First-principles data

formula	symmetry	theory	energy of formation [eV/atom]	measured
B3 ZnO	-	DFT (r2SCAN)	-1.62	ZnO (zincite, P63mc): formation enthalpy = -348.28 kJ/mol (298 K)
hexagonal Cd₃CoCr₈S₁₆	P6₃mc	DFT (r2SCAN)	-0.98	-
V2O5	C2/m	r2SCAN+rVV10	-2.46	V2O5 (orthorhombic, Pmmn): formation enthalpy = -1551 kJ/mol, or -2.296 eV/atom (298 K)
triclinic K₈MnGa₄Al₃O₁₆(OH)₄	P1	DFT (r2SCAN)	-2.04	-
orthorhombic CuGaGeP₃	Pmna	r2SCAN+rVV10	-0.21	-
monoclinic Y₂Fe₂CoIr	C2/m	DFT (r2SCAN)	-0.35	-
tetragonal Mn₁₀C₂N₃	I4₁md	r2SCAN+rVV10	-0.30	-
orthorhombic FePtSi₂	Pmc2₁	DFT (r2SCAN)	-0.45	-